Simulation summary

SnPbGe$_{2}$Si$_{8}$ (P1) by DFT-PBEsol (remark: doubtful: it relaxed to a cell whose proportions differ from the given one's by over 8%) => formation enthalpy 0.12 eV/atom
BaHfSbP (Cm) by DFT-PBEsol => formation enthalpy -0.93 eV/atom
InAl$_{2}$NP$_{2}$ (Cm) by DFT-PBEsol => formation enthalpy -0.48 eV/atom
Sc2LuAlO6 (R-3) by DFT-r2SCAN => formation enthalpy -3.59 eV/atom
Nb$_{3}$V$_{3}$C$_{5}$N (P4/mmm) by r²SCAN+D3(BJ) => formation enthalpy -0.67 eV/atom
Mg2ScAu (F-43m) by vdW-DF3-opt1 => formation enthalpy -0.45 eV/atom
Ti$_{4}$NiCu (P4/mmm) by DFT-r2SCAN => formation enthalpy -0.21 eV/atom
Mg$_{3}$HgSe$_{2}$Te$_{2}$ (P3m1) by DFT-PBEsol => formation enthalpy -0.80 eV/atom
WCo$_{2}$Ni (I4/mmm) by DFT-PBEsol => formation enthalpy -0.08 eV/atom
YAuZn$_{2}$Ga (I-4m2) by DFT-HSE06 => formation enthalpy -0.48 eV/atom
Ti2Zr2BiSb (Cmcm) by SOGGA => formation enthalpy -0.39 eV/atom
AlGa$_{2}$As$_{2}$Sb (P3m1) by DFT-r2SCAN => formation enthalpy -0.36 eV/atom